Compound & Symmetry & System & Theory & Remark & ⁹Be Fermi contact parameter [MHz] & Axial hyperfine constant (A∥ − a_iso)/2 of the ⁹Be nucleus [MHz] & ⁹Be nuclear quadrupolar coupling constant CQ [MHz] & Integrated spin magnetization in the atom's Voronoi volume [electrons] \\
\hline
wurtzite GaN & P63mc, No. 186 & Be–P complex (Be_Ga–P_N), charge 0, spin 1/2, about Cs symmetry, nucleus: Be with 3 N at 1.73 to 1.74 Å and 1 P at 2.25 Å, part of the defect, 2.25 Å from the atom with the most spin & r²SCAN on HSE06 geometries & - & 4.22 & -1.28 & 1.45 & 0.057 \\
β-Ga2O3 & - & Be–In complex (Be_Ga–In_Ga), charge +1, spin 1, on the Ga site with 4 O at a mean 1.84 Å and the Ga site with 6 O at a mean 2.00 Å, about C1 symmetry, nucleus: Be with 4 O at 1.60 to 1.76 Å, part of the defect, 1.76 Å from the atom with the most spin & PBEsol on HSE06 geometries & - & 2.39 & 0.41 & -0.71 & -0.011 \\
C & Fd-3m & Be on C's site next to Mg on C's site, charge 0, spin 1, about C3v symmetry, nucleus: Be with 6 C at 1.63 to 1.89 Å and 1 Mg at 1.90 Å, part of the defect, 3.47 Å from the atom with the most spin & PBEsol on HSE06 geometries & - & 0.50 & -0.05 & 1.83 & 0.010 \\
4H-SiC & - & Be–Sc complex (Be_Si–Sc_Si), 4H polytype, charge -2, spin 1/2, on the hexagonal site of Si and the quasi-cubic site of Si, about Cs symmetry, nucleus: Be with 4 C at 1.87 to 1.92 Å, part of the defect, 1.88 Å from the atom with the most spin & r²SCAN on HSE06 geometries & - & 4.35 & -0.82 & 0.30 & 0.004 \\
bixbyite In2O3 & - & Be substituting for In (Be_In), charge 0, spin 1/2, on the In site with 6 O at a mean 2.19 Å, about C1 symmetry, nucleus: Be with 3 O at 1.60 to 1.66 Å, part of the defect, 2.99 Å from the atom with the most spin & PBEsol on HSE06 geometries & a lower, rearranged state exists & 0.31 & -0.24 & 1.91 & -0.002 \\
wurtzite AlN & - & Be–vacancy complex (Be_Al–V_N), charge -1, spin 1/2, about Cs symmetry, nucleus: Be with 3 N at 1.71 to 1.72 Å, part of the defect, 3.39 Å from the atom with the most spin & PBEsol on HSE06 geometries & - & 0.21 & -0.17 & 1.85 & 0.008 \\